Calculated properties

## rhombohedral SnP2S6 (space group R3)
r2SCAN+rVV10 results
mean atomic volume: 23 Å³ per atom

## hexagonal Rh3Tc (space group P63/mmc)
DFT-r2SCAN results
formation enthalpy: -0.1 eV/atom

## MnCr2O4 (space group Fd-3m)
the RPA on the spins' coupling (on r2SCAN+U's orbitals) results
E_AFM − EFM (RPA): -27 meV per magnetic atom
RPA superexchange coupling across one anion: -3.4 meV

## rhombohedral TaFeMn2O6 (space group R3)
r2SCAN+U results
calculated density: 6.49 g/cc
energy relative to competing phases: 7 meV per atom